Computed values

Q: What does DFT-r2SCAN give for orthorhombic ZrMoSb (Pnma)?
A: The magnetic moment per atom is 0.00 μ_B/atom.

Q: What does DFT-r2SCAN give for MnIr (Pnma)?
A: The magnetic moment per atom is 0.00 μ_B/atom.

Task: estimate the HSE06+D3 result for NaBiS2 (Fdd2).
Answer: V/N 22.5 Å^3/atom

Q: What does DFT-HSE06 give for tetragonal SrAlBO<sub>4</sub> (I-4)?
A: The calculated minimum direct energy gap is 6.39 eV.